First-principles data

OFR2 predicts that ScPdAg (P63/mmc) has a density of states within about 0.2 eV of the Fermi energy of 0.642 states/eV per atom.